Simulation summary

| Crystal | Space group | Functional | Elastic constant (C11) [GPa] | Elastic constant (C12) [GPa] | Elastic constant (C13) [GPa] | Elastic constant (C22) [GPa] | Elastic constant (C23) [GPa] | Elastic constant (C33) [GPa] |
|---|---|---|---|---|---|---|---|---|
| orthorhombic La₂Co₅Si₄ | Fmmm | DFT (r2SCAN) | 219 | 73.7 | 103 | 166 | 105 | 195 |